First-principles data

- non-crystalline In–Ga–Zn oxide with [In]:[Ga]:[Zn] = 4:2:3, O atom (bonded to 1 In, 1 Ga and 1 Zn; 2.88 Å from the defect) at an O vacancy holding one H (charge +1; as H on metal; the missing O was bonded to 1 In, 1 Ga and 2 Zn; nearest metals Ga at 1.7 Å, Zn at 2.1 Å, In at 2.5 Å, Zn at 2.8 Å and Zn at 3.5 Å): r2SCAN (remark: not checked against measurements; a learned potential made the glass; without the cell's charged background, about 0.2 eV higher per unit of positive charge; with the core hole its sign may differ) initial-state ΔBE(O 1s) vs. the O mean in the defect-free film 0.33 eV, change in the atom's initial-state O 1s binding energy on introducing the defect 0.07 eV
- AlNi (Pm3̄m, cubic), Hf substitutional on Al (Hf_{Al}): PBEsol (remark: not checked against measurements) formation energy relative to the most stable Hf site in the extreme Ni-rich limit, where a native defect has zero formation energy 0.00 eV, formation energy relative to the most stable Hf site in the extreme Al-rich limit, where a native defect has zero formation energy 0.00 eV, formation energy relative to the most stable Hf site, at the midpoint of the chemical potential range 0.00 eV
- gas-phase electron-impact dissociative ionization e + RhH(CO)₂ → Rh(CO)₂⁺ + H + 2e: ωB97M-V//ωB97X-D3(BJ) (remark: not checked against measurements; a ground state's spin is unsure) 0 K thermochemical limit for the reaction 10.58 eV
- amorphous SiO₂ surface at a coverage of 4.1 OH per nm², surface Si atom (bonded to 4 O; 1.7 Å below the surface's top heavy atom; one of 7 alike): PBEsol ΔSCF on r2SCAN+rVV10 geometries (remark: its lab check passed, but had no case like this; one small patch, and a learned potential made the glass; the surface is metastable, as it has a lower form) Si 2p3/2 BE (vs. E_vac, one-point calibration to experiment) 108.63 eV, ΔBE(Si 2p3/2) vs. the substrate peak 0.04 eV
- amorphous InGaZnO4 (cooled at 3 K/ps), Ga atom (bonded to 5 O; 2.43 Å from the defect) at interstitial H (charge -1; as a hydroxyl; nearest metals Ga at 2.4 Å, Ga at 2.4 Å, In at 2.6 Å, In at 2.7 Å and In at 2.9 Å): HSE06 on r2SCAN geometries (remark: such values missed their lab check; a learned potential made the glass; metals trap two of the electrons, and in HSE06 such forms are almost never as stable as charge +1) quadrupole interaction constant C_Q of the ⁷¹Ga nucleus -16.9 MHz
- the gas-phase dissociative electron attachment e⁻ + FeOBr → FeO⁻ + Br: B2GP-PLYP-D3(BJ)//ωB97X-D3(BJ) (remark: not checked against measurements) 0 K thermochemical limit for the reaction 2.22 eV
- one carbon atom replacing a host atom in the outermost atomic plane of the stepped (211) face of iridium, C relaxes off the site: r2SCAN+rVV10 on rescaled rev-vdW-DF2 geometries (remark: the same calculation in rev-vdW-DF2 missed its lab check on pure metals) substitutional incorporation energy (C supplied by gaseous CH₄ minus 2 H₂, displaced Ir going to crystalline Ir) 1.85 eV, segregation energy E_seg with respect to the same type of site at a depth of 4.6 Å (negative if this site is favoured) -2.61 eV
- Au (Fm3̄m, cubic), Mn substitutional (Mn_{Au}): RPBE Mn defect site moment along the supercell's total magnetic moment 4.23 Bohr magnetons
- isolated slab with 6 metal-atom layers built from bulk P42/nmc ZrO₂ in the (001) orientation, indexed on a 3.6 × 3.6 × 5.2 Å cell, 1×2 cell, bare: PBEsol on r2SCAN+rVV10 geometries (remark: not checked against measurements) specific surface energy (mean of both faces) 1.35 J m⁻², energy with respect to the bulk monoclinic (P21/c) phase 442.7 meV per cation, bulk energy of the parent phase with respect to monoclinic P21/c bulk 78.7 meV per cation, size of the vacuum-level shift from one face to the other 0.00 eV
- reaction Ru(chd)(CO)* → Ru(chd)* + CO* on Ru(0001), chd: 1,3-cyclohexadiene: RPBE//rev-vdW-DF2 (remark: the top lies below the separated reactants or products) energy barrier for the surface reaction from the adsorbed initial state -0.20 eV
- diamond cubic Si (Fd-3m), Pt on Si's site next to interstitial H, charge 0, spin 1/2, about Cs symmetry, nucleus: Si with 3 Si at 2.35 to 2.37 Å and 1 Pt at 2.38 Å, 2.38 Å from the atom with the most spin: DD-PBE0 on HSE06 geometries (remark: the isotropic part lacks core polarization) ²⁹Si Fermi contact term 14.5 MHz, b(²⁹Si) (A∥ = a + 2b) -0.51 MHz
- interstitial B at the Σ5 (310)[001] STGB in CaF2-type CoSi₂, one solute atom per 0.89 nm²: r2SCAN (remark: not checked against measurements; the host has moments that may be an artifact; the fracture surfaces are metastable) Rice-Wang embrittlement energy per solute atom, signed negative for embrittlers and positive for cohesion enhancers, solute at its lowest-energy site on either fracture surface -0.01 eV, W_sep(segregated) − W_sep(clean), solute at the lowest-energy site on either fracture surface 0.00 J m⁻², surface binding energy of the solute with respect to an interstitial site in bulk CoSi₂, most stable site on either fracture surface, negative for binding -2.70 eV
- HfO2 (Pca21), vanadium (V, which isn't a vacancy) on Hf's site: DD-RSH-CAM r_min(V–O), charge state q = +1 1.65 angstrom, off-centre displacement of the V atom at charge +1 0.22 angstrom, r_min(V–O), charge state q = 0 1.73 angstrom, off-centre displacement of the V atom at charge 0 0.25 angstrom, r_min(V–O), charge state q = -1 2.03 angstrom, off-centre displacement of the V atom at charge -1 0.09 angstrom
- the aqueous cleavage of the Si-Ge bond of SiHF2-GeH3 (a cluster model of SiGe) by HF, 3 further explicit waters, etchant at 1 mol/L, associative path: DLPNO-CCSD(T)/CBS//B3LYP-D4 plus ωB97M-V/SMD solvation (remark: this method missed its lab check; the change with temperature is unreliable; ωB97M-V's barriers for Ge and SiGe are far above those from measured etch rates) log10 k (Eyring, per bond, k in s⁻¹, 80 °C, 1 M etchant) 1.1
- SiI₂N(CH₃)₂_ads → SiIN(CH₃)₂_ads + I_ads on silicon-terminated tetragonal MoSi₂(112): r2SCAN+rVV10//rev-vdW-DF2 (remark: not checked against measurements) energy of reaction with all species adsorbed separately -0.33 eV
- N in place of O at the 180° domain wall on (100) in tetragonal PbTiO3, with a and b clamped to SrTiO3, charge -1, defect at (0.5, 0.5, 0) of the non-polar parent's cell, one defect per 65 Å² of wall, wall moving held flat: HSE06 on r2SCAN+rVV10 geometries (remark: not checked against measurements; uncorrected for its images' field, which can attract the wall; may not be converged with the cell's length) domain-wall step barrier through the defect, easier direction 0.325 eV, Eb (wall step through the defect, harder direction) 0.325 eV, overall energy barrier for the domain wall to pass the defect, easier direction 0.561 eV, overall activation energy for the domain wall to cross the defect, harder direction 0.563 eV